monoclinic AuGe₂O₃(BO₃) (#15); r2SCAN meta-GGA; formation energy from the elements: -1.7 eV atom⁻¹
NaCrTe2 (P-3m1); r2SCAN meta-GGA; degree of spin polarisation of a current flowing in the best direction: 0.00 %; maximal altermagnetic spin-splitting energy: 0.00 eV; mean altermagnetic band splitting: 0.000 eV